Compound  Space group  Case  Method  Result
CuTeF6  Cc  -  r²SCAN+U  largest sphere-integrated spin magnetic moment 0.77 μ_B; average spin splitting in the highest 1 eV of occupied states 0.067 eV; average spin splitting within 1 eV above the conduction band minimum 0.040 eV; energy of the most stable non-altermagnetic spin configuration with respect to the most stable altermagnetic one 0.0 meV per magnetic atom
Au14GeSb  Amm2  -  r2SCAN  volume per atom 18.1 Å3/atom
CaBi2PtO6  R3  -  HSE06  calculated lowest direct bandgap 2.82 eV; calculated Eg^SOC 2.49 eV; calculated lowest direct energy gap with spin–orbit effects 2.55 eV
Sc6Pb5  Ibam  -  r2SCAN  electronic density of states at the Fermi level N(EF) 0.62 per eV per atom
HfZrTiNi2Pd2As4  Pm  -  r2SCAN  Zr quadrupolar coupling constant CQ (absolute value) 20.8 MHz; highest-frequency Zr NQR line 5.63 MHz; main component Vzz of the EFG tensor at Ti -1.56 ×10²¹ V/m²; Ti-site field-gradient asymmetry parameter 0.71; Ti quadrupolar coupling constant CQ (absolute value) 9.32 MHz; highest-frequency Ti NQR line 1.89 MHz
AgGa2Al  P3m1  -  r2SCAN  average atomic basin volume of silver from Bader analysis 18.7 Å3; average atomic basin volume of gallium from Bader analysis 18.1 Å3; average atomic basin volume of aluminum from Bader analysis 14.5 Å3
BaPdAg2Ga4  R-3m  -  r2SCAN  ε″ (interband, 0.5 eV) 60; ε″ (interband, 0.75 eV) 38; ε″ (interband, 1 eV) 29; ε″ (interband, 1.25 eV) 19; ε″ (interband, 1.5 eV) 16; ε″ (interband, 2 eV) 18
PuSbO4(OH)2  P-1  -  r2SCAN  effective mass mn* for electrons 11° away from the c axis 2.4 mₑ; electron eff. mass (11° off the (100) normal) 6.8 mₑ; me* at 23° from b 29 mₑ
Gd2RhGa4Ge2  I4/mmm  -  r2SCAN  main component Vzz of the EFG tensor at Ga 12.4 ×10²¹ V/m²; Ga-site field-gradient asymmetry parameter 0.76; Ga quadrupolar coupling constant CQ (absolute value) 51.3 MHz; highest-frequency Ga NQR line 28.0 MHz; main component Vzz of the EFG tensor at Ge 2.06 ×10²¹ V/m²; Ge-site field-gradient asymmetry parameter 0.14
Pd7SnSb2Te2  I4/mmm  -  r2SCAN  unscreened intraband plasma energy 4.51 eV; minimum unscreened plasma energy over polarizations 1.71 eV; lowest plasmon frequency 14.94 eV; localised surface plasmon Q factor (−ε1/ε2) for 633 nm light 0.70; percentage of solar radiation absorbed by an opaque slab 32 %; visible transmittance T_vis at a film thickness of 10 nm 26 %
Nb6Ni16Si7  Fm-3m  -  r2SCAN  ε″ (interband, 3 eV) 14; ε″ (interband, 5 eV) 8.7
VMn5Co6  Cmmm  -  r2SCAN  volume per atom 11.7 Å3/atom
BaAu11Ge  C2/m  -  r2SCAN  bulk resistivity times mean free path along the axis where the product is largest 23.6 ×10⁻¹⁶ Ω m²
Ca2Rh4Sb3As  P-4m2  -  r2SCAN  calcium 3d density of states at the Fermi energy per eV per calcium atom 0.33; rhodium 4d density of states at the Fermi energy per eV per rhodium atom 0.68; antimony 5s density of states at the Fermi energy per eV per antimony atom 0.051; antimony 5p density of states at the Fermi energy per eV per antimony atom 0.44; arsenic 4s density of states at the Fermi energy per eV per arsenic atom 0.11; arsenic 4p density of states at the Fermi energy per eV per arsenic atom 0.24
AgIr(SO4)2  C2/m  -  HSE06  calculated lowest direct bandgap 3.64 eV; calculated Eg^SOC 3.64 eV; calculated lowest direct energy gap with spin–orbit effects 3.64 eV
BaAu2ZnAl  I-4m2  -  r2SCAN  avg. Bader charge (Ba) 1.32 e; avg. Bader charge (Au) -1.56 e; avg. Bader charge (Zn) 0.33 e; avg. Bader charge (Al) 1.48 e
LiCuIn2Se4  I-4  -  r²SCAN+rVV10  me* (DOS) 0.13 mₑ; conduction-band effective DOS at room temperature 1.2e+18 per cm³; CB1–CB2 separation 1.57 eV; mh* 1.1 mₑ; valence-band density-of-states effective mass 2.9 mₑ; 300 K effective density of valence-band states NV 1.3e+20 per cm³
Zr4Co3Ni  Pmm2  -  r2SCAN  avg. Bader charge (Zr) 1.37 e; avg. Bader charge (Co) -1.38 e; avg. Bader charge (Ni) -1.35 e
SrLaCuGaO5  Cm  -  HSE06  max. abs. magnetic moment per Cu atom (within atomic spheres) 0.68 μ_B
Ca4MgAg  P4/mmm  -  r2SCAN  wavelength of the dip in reflectivity 460 nm; R at the reflectance dip 54 %
Ca4IrAu  C2/c  -  r2SCAN  electronic density of states at the Fermi level N(EF) 0.49 per eV per atom
SrMgPdGa  R3m  -  r2SCAN  main component Vzz of the EFG tensor at Sr -7.85 ×10²¹ V/m²; Sr-site field-gradient asymmetry parameter 0.00; Sr quadrupolar coupling constant CQ (absolute value) 57.9 MHz; highest-frequency Sr NQR line 9.65 MHz; main component Vzz of the EFG tensor at Mg 3.46 ×10²¹ V/m²; Mg-site field-gradient asymmetry parameter 0.00
ZnSnF6  P-31c  119Sn Mössbauer parameters  r2SCAN  δ(Sn) relative to CaSnO3 or SnO2 -0.33 mm/s; quadrupole splitting (QS) at the Sn site 0.13 mm/s; main component Vzz of the EFG tensor at Sn -1.54 ×10²¹ V/m²; Sn-site field-gradient asymmetry parameter 0.00
TiRh3Ge2  P63/mmc  -  r2SCAN  NN Rh–Ge separation 2.45 Å; NN Ti–Rh separation 2.78 Å
Ti5TaPt2  P-4m2  -  r2SCAN  formation energy -0.67 eV atom⁻¹
VCr2Ru5  Fmm2  -  r2SCAN  logarithmic derivative of the magnetic moment with respect to volume 1.88; hydrostatic bulk modulus 251 GPa
Pt6AuZn5  Immm  -  r2SCAN  Re(ε) at 633 nm -4.6; imaginary part of the dielectric function at 633 nm 17
AcMg3Sb3  R-3  -  r²SCAN+rVV10  6d orbital population per Ac atom (occupied states) 2.0; 5f orbital population per Ac atom (occupied states) 0.4; actinium 5f band centre (filled states only, valence band top at zero) -2.24 eV; 5s orbital population per Sb atom (occupied states) 1.7; antimony 5s band centre (filled states only, valence band top at zero) -8.69 eV; 5p orbital population per Sb atom (occupied states) 4.5
NaCoRhF6  P312  -  r²SCAN+U  main component Vzz of the EFG tensor at Na -0.13 ×10²¹ V/m²; Na-site field-gradient asymmetry parameter 0.00; Na quadrupolar coupling constant CQ (absolute value) 0.326 MHz; highest-frequency Na NQR line 0.163 MHz; main component Vzz of the EFG tensor at Co 9.73 ×10²¹ V/m²; Co-site field-gradient asymmetry parameter 0.00
HfAg2Zn3  P4/mmm  -  r2SCAN  wavelength of the dip in reflectivity 420 nm; R at the reflectance dip 40 %
Sr2CaYS4  P2/m  -  r2SCAN  energy width ΔE of the hyperbolic window 0.00 eV; average interband ε₂ between 800 and 2500 nm 0.63
MnNp2N3  Immm  237Np Mössbauer parameters  r2SCAN  Np Mössbauer isomer shift with respect to NpAl2 0.00 mm/s